Simulation summary

compound & space group & case & method & DOS near E$_F$ (about ±0.4 eV) [states/eV per atom] \\
\hline
V$_2$AlC MAX phase & - & substitutional Se on the C site, 1 in 8 & hybrid DFT (HSE06) & 0.469 \\
Sc$_2$AlSi$_2$ & #127 & neutral Si antisite on the Sc site, 30-atom cell & DFT (r2SCAN) & 0.374 \\